DFT results

tetragonal Fe3PtNi2 (space group P4/mmm) by DFT-PBEsol => vt (polycrystal) 3.081 km/s, Debye temperature from elastic constants 450.0 K
(100) orthorhombic Ga2Al3P3Sb2 surface (space group Imm2), film 8.1 angstroms in thickness by hybrid DFT (HSE06) => surface formation energy 0.68 J m-2
rhombohedral Fe6Ga (space group R-3m) by r2SCAN+rVV10 => magnetic moment per atom 2.18 μB per atom
(010) orthorhombic ScInN2 surface (space group Pmc21), film 18.3 angstroms in thickness by hybrid DFT (HSE06) => ionization potential (IP) 5.71 eV
tetragonal TiCoAl2 (space group P4/mmm), neutral Va(Co) defect, 32-site supercell by hybrid DFT (HSE06) => DOS within ~0.4 eV of EF 0.419 states/eV per atom
SrMgRh2Ge2 (space group P4mm), Sn substituting for Ge (site 1 of 2), 1 in 8 by DFT-PBEsol => substitution energy 0.34 eV
tetragonal RbLiTe (space group P4/nmm), Ba(Rb) defect, substituted fraction x = 1/16 by hybrid DFT (HSE06) => substitution energy 0.48 eV
triclinic MnBiAsO5 (space group P-1), Cr(Mn) defect, substituted fraction x = 1/4 by HISS (remark: doubtful) => theoretical max. energy gap near EF 3.462 eV